Calculated properties

r2SCAN+rVV10 predicts that interstitial C at the coincidence interface of Si-terminated CoSi2(111) with two sheets of graphene (one solute atom per 1.10 nm², matched at 3:7 surface cells, rotated by 10.9°, graphene strained by 0.1% and 0.1%) (remark: not checked against measurements; an idealized interface, with no sites tried inside the graphene; it's nearly two separate defects in one place; on the faces it's nearly two separate defects) has a free-surface segregation energy from its most stable form, which pushes one Co off its site into an interstice, in bulk CoSi2 (negative if bound) (solute on the CoSi2 fracture surface) of -0.97 eV.

r2SCAN gives interstitial N at the coincidence interface of Si-terminated CoSi2(111) with β-Si3N4(0001) (one solute atom per 0.49 nm², matched at 4:1 surface cells, rotated by 0°, Si3N4 strained by -1.2% and -1.2%) (remark: not checked against measurements; an idealized interface, with no sites tried inside the Si3N4; depends on the coverage, as the cell is narrow; may not be fully relaxed; the fracture surfaces are metastable) a free-surface segregation energy from its most stable form, which pushes one Co off its site into an interstice, in bulk CoSi2 (negative if bound) (solute on the CoSi2 fracture surface) of -0.92 eV.